First-principles data

[transition-state theory on r2SCAN+rVV10] isolated W adatom on a pseudomorphic Au monolayer on Ru(0001) (remark: not checked against measurements; the adatom is metastable, as it's lower once it enters or rearranges the surface; a lower route may have been missed; functionals disagree on its spin; the added element's arrangement is assumed; the prefactor is assumed, and may be tenfold off): rate per path of exchange with a surface atom (25 °C) = 260000 s⁻¹, rate per path of exchange with a surface atom (100 °C) = 6.5e+06 s⁻¹, rate per path of exchange with a surface atom (250 °C) = 2.6e+08 s⁻¹, rate per path of exchange with a surface atom (400 °C) = 2e+09 s⁻¹
[transition-state theory on RPBE] hafnium adatom on nickel (100) (remark: the same calculation in r2SCAN+rVV10 missed its lab check on barriers; the prefactor is assumed, and may be tenfold off): rate per path of exchange with a surface atom (25 °C) = 3.2e-06 s⁻¹, rate per path of exchange with a surface atom (100 °C) = 0.012 s⁻¹, rate per path of exchange with a surface atom (250 °C) = 130 s⁻¹, rate per path of exchange with a surface atom (400 °C) = 24000 s⁻¹
[transition-state theory on PBEsol] isolated Mo adatom on Pt(111) under 1.5% biaxial tensile strain (remark: not checked against measurements; the prefactor is assumed, and may be tenfold off): rate per path of exchange with a surface atom (25 °C) = 0.00031 s⁻¹, rate per path of exchange with a surface atom (100 °C) = 0.57 s⁻¹, rate per path of exchange with a surface atom (250 °C) = 3000 s⁻¹, rate per path of exchange with a surface atom (400 °C) = 340000 s⁻¹